Calculated properties

Task: estimate the r²SCAN result for the RhZnSb (110) surface (F-43m) (4.3-Å-thick slab).
Answer: surface energy γ 0.96 J m⁻²

Q: What does r²SCAN+rVV10 give for the (001) surface of PbO (P212121) (13.0 Å film)?
A: The surface energy γ is 0.44 J m⁻².

Q: What does vdW-DF-cx give for the (100) surface of YInO3 (Pnma) (8.7 Å film) (remark: doubtful: it includes the strain energy of another functional's geometry)?
A: The surface energy γ is 1.49 J m⁻².

Task: estimate the HSE06 result for the TiVAs (100) surface (P4/nmm) (10.6-Å-thick slab) (remark: doubtful: it includes the strain energy of another functional's geometry).
Answer: surface energy γ 2.16 J m⁻²

Q: What does PET-OMat-S (machine-learned potential) give for the V3Al (110) surface (P4/mmm) (8.6-Å-thick slab)?
A: The surface energy γ is 2.32 J m⁻².

Task: estimate the HSE06 result for the LaBrI2 (010) surface (P2_1/m) (11.4-Å-thick slab).
Answer: surface energy γ 0.25 J m⁻²

Q: What does SOGGA give for the Hg4ZnS5 (100) surface (I-4m2) (8.1-Å-thick slab) (remark: doubtful: it includes the strain energy of another functional's geometry)?
A: The surface energy γ is 0.26 J m⁻².

Q: What does HSE06 give for the MgCd3SSe3 (010) surface (Cm) (6.4-Å-thick slab)?
A: The surface energy γ is 0.36 J m⁻².

Task: estimate the r²SCAN result for the D0a NbNi3 (001) surface (4.5-Å-thick slab).
Answer: surface energy γ 2.68 J m⁻²

Q: What does PBEsol give for the Hf4C2AsSe (11-20) surface (P-6m2) (6.8-Å-thick slab)?
A: The surface energy γ is 2.35 J m⁻².

Q: What does r²SCAN give for the (101) surface of U3Si (I4/mcm) (9.7 Å film)?
A: The surface energy γ is 1.75 J m⁻².

Task: estimate the PBEsol result for the Sc2HfP2 (100) surface (P4/mbm) (13.8-Å-thick slab).
Answer: surface energy γ 2.08 J m⁻²

Q: What does HSE06 give for the NbRh (110) surface (Pmma) (7.8-Å-thick slab) (remark: doubtful: it includes the strain energy of another functional's geometry)?
A: The surface energy γ is 2.59 J m⁻².

Q: What does r²SCAN give for the NiCu2Sn4 (001) surface (C2/m) (5.1-Å-thick slab)?
A: The surface energy γ is 0.63 J m⁻².

Q: What does PBEsol+D3(BJ)-ATM+SOC give for the UMoC2 (001) surface (Pnma) (11.0-Å-thick slab) (remark: doubtful: it includes the strain energy of another functional's geometry)?
A: The surface energy γ is 3.89 J m⁻².

Task: estimate the PET-OMat-S (machine-learned potential) result for the Cs2NiBr5 (100) surface (I4mm) (18.8-Å-thick slab).
Answer: surface energy γ 0.08 J m⁻²

Task: estimate the r²SCAN+SOC result for the La2AuAl6Ge4 (10-11) surface (R-3m) (11.0-Å-thick slab) (remark: doubtful: it includes the strain energy of another functional's geometry).
Answer: surface energy γ 1.07 J m⁻²

Task: estimate the WC result for the PtAu (100) surface (P4/nmm) (11.2-Å-thick slab) (remark: doubtful: it includes the strain energy of another functional's geometry).
Answer: surface energy γ 1.97 J m⁻²

Task: estimate the optPBE-vdW result for the Ir4Co5 (100) surface (I4/mmm) (7.7-Å-thick slab) (remark: doubtful: it includes the strain energy of another functional's geometry).
Answer: surface energy γ 2.83 J m⁻²

Task: estimate the WC result for the (100) surface of AlSiP3 (Pnma) (8.8 Å film) (remark: doubtful: it includes the strain energy of another functional's geometry).
Answer: surface energy γ 0.88 J m⁻²

Q: What does r²SCAN give for the (110) surface of AgCu5 (P4/mmm) (5.6 Å film)?
A: The surface energy γ is 1.50 J m⁻².

Task: estimate the HSE06 result for the LaAuCu2 (11-20) surface (R3m) (8.6-Å-thick slab) (remark: doubtful: it includes the strain energy of another functional's geometry).
Answer: surface energy γ 1.01 J m⁻²

Task: estimate the PBEsol result for the Fe5PtPdNi3 (110) surface (P4mm) (5.5-Å-thick slab).
Answer: surface energy γ 2.47 J m⁻²

Task: estimate the PBEsol result for the Sc2RhZn (110) surface (P4/mmm) (6.8-Å-thick slab).
Answer: surface energy γ 1.50 J m⁻²